Simulation summary

Q: What does DFT-r2SCAN give for cubic trimagnesium dinitride?
A: The compression modulus is 119 GPa.

Task: estimate the DFT-r2SCAN result for CuAlCr4S8 (F-43m).
Answer: magnetic moment per atom 0.00 μ_B/atom

Task: estimate the diffusion Monte Carlo on cohesion (with LDA's fixed nodes, against r2SCAN) result for monoclinic Ba2O3Rb2 (C2/m, no. 12).
Answer: DMC correction to the cohesive energy -0.13 eV atom⁻¹

Task: estimate the DFT-HSE06 result for monoclinic HfO4W (P2/c, no. 13).
Answer: calculated minimum direct band gap 1.53 eV